First-principles data

| Crystal | Space group | System | Functional | Remark | Isotropic ¹⁷⁷Hf hyperfine coupling a [MHz] | Axial ¹⁷⁷Hf hyperfine coupling b (A∥ = a + 2b) [MHz] |
|---|---|---|---|---|---|---|
| monoclinic HfO2 | P21/c | Pd on Hf's site, charge +1, spin 1/2, about C1 symmetry, nucleus: Hf with 7 O at 2.04 to 2.32 Å, 2.32 Å from the atom with the most spin | DD-PBE0 on HSE06 geometries | hardly checked against measurements for such a metal; the isotropic part lacks core polarization | -11.7 | -0.58 |
| HfZrO4 | Pc | W on Hf's site next to interstitial O, polar orthorhombic phase, Hf and Zr in alternate (001) planes, charge -2, spin 1, about C1 symmetry, nucleus: Hf with 7 O at 2.05 to 2.24 Å, 3.5 Å from the atom with the most spin | DD-PBE0 on HSE06 geometries | hardly checked against measurements for such a metal; the isotropic part lacks core polarization | 11.0 | 0.42 |